Simulation summary

| Crystal | Space group | Case | Method | Remark | Result |
|---|---|---|---|---|---|
| monoclinic InGaO3 | C2/m | +1.6% biaxial strain in the (001) plane, other dimensions held | DFT (PBEsol) | - | strain energy 5.952 meV per atom; average in-plane stress (tensile positive) 5.060 GPa |
| Ge2ZrTiO8 | P2 | -1.5% equibiaxial strain in (001) | MACE-MPA-0+D3(BJ) (machine-learned potential) | - | strain energy 4.134 meV per atom; average in-plane stress (tensile positive) -3.640 GPa |
| KH3F4 | R-3c | +3% uniaxial strain along [1-100] | DFT (LDA) | doubtful: it relaxed to a cell whose proportions differ from the given one's by over 8% | strain energy 1.435 meV per atom; σ_uniaxial (tensile > 0) 1.563 GPa |
| YSc4N5 | C2/m | -1% equibiaxial strain in (001) | DFT (LDA) | - | strain energy 3.393 meV per atom; average in-plane stress (tensile positive) -4.878 GPa |
| TiMoCoAl | Pmmm | +1.5% equibiaxial strain in (010) | EAM (force field) | doubtful: it relaxed to a cell whose proportions differ from the given one's by over 8% | strain energy 4.408 meV per atom; average in-plane stress (tensile positive) 2.945 GPa |
| PtCu3Al4 | P4/mmm | -1.5% equibiaxial strain in (001) | EAM (force field) | doubtful: it relaxed to a cell whose proportions differ from the given one's by over 8% | strain energy 1.366 meV per atom; average in-plane stress (tensile positive) -0.902 GPa |
| beta-Si3N4 | - | +3.6% [11-20] uniaxial strain | DFT (PBEsol) | - | strain energy 13.15 meV per atom; σ_uniaxial (tensile > 0) 11.43 GPa |
| LaYO3 | P-3m1 | +1.6% equibiaxial strain in (0001) | DFT (LDA) | - | strain energy 5.814 meV per atom; average in-plane stress (tensile positive) 4.015 GPa |
| TiO2(B) | C2/m | +2.4% biaxial strain in the (010) plane | MACE-MPA-0 (machine-learned potential) | - | strain energy 10.45 meV per atom; average in-plane stress (tensile positive) 5.405 GPa |
| CuAu-ordered In0.5Ga0.5Sb | - | +2% equibiaxial strain in (001) | RPBE | - | strain energy 4.294 meV per atom; average in-plane stress (tensile positive) 1.101 GPa |
| NaLaTi2O6 | P4/mmm | -0.8% [110] uniaxial strain | DFT (PBEsol) | - | strain energy 0.651 meV per atom; σ_uniaxial (tensile > 0) -2.074 GPa |
| In2GaPAs2 | Cm | +2% biaxial strain in the (001) plane | DFT (LDA) | - | strain energy 6.653 meV per atom; average in-plane stress (tensile positive) 2.110 GPa |
| InGaAlAs3 | Imm2 | +1.5% equibiaxial strain in (100) | DFT (PBE) | - | strain energy 4.052 meV per atom; average in-plane stress (tensile positive) 1.805 GPa |
| ordered Ge0.3125Si0.6875 | Pm | -2% equibiaxial strain in (010) | Tersoff (force field) | - | strain energy 10.00 meV per atom; average in-plane stress (tensile positive) -3.955 GPa |
| cubic Laves phase CaNi2 | - | +2.4% equibiaxial strain in (001) | PET-OMAD-S (machine-learned potential) | - | strain energy 7.687 meV per atom; average in-plane stress (tensile positive) 3.368 GPa |
| Cs2Ni2Cl3I3 | Cm | -0.5% uniaxial strain along [001] | CHGNet 0.3.0+D3(BJ) (machine-learned potential) | doubtful | strain energy 0.061 meV per atom; σ_uniaxial (tensile > 0) -0.121 GPa |